Task: estimate the DFT-PBEsol result for the band of the rock of SiH2 bonded to two Si (the lower in wavenumber of 2 such; one mode per cell) at the reacting site before the step H* + H* → H2(g) (with both atoms from the first of two neighbouring top atoms that aren't dimerised (SiH-H and SiH-H); each site atom also has an outer H) on hydrogen-covered 2×1 silicon (001) surface (2.4 nm² cell) (remark: less sure, as it couples to atoms that were held).
Answer: harmonic wavenumber 356 cm-1

Q: What does HSEsol give for a Cd atom occupying a Si lattice site in α-quartz O2Si (in its lowest form at each charge) (remark: a doubtful state; not checked against measurements)?
A: The transition level above valence band (0/-1) is 2.95 eV.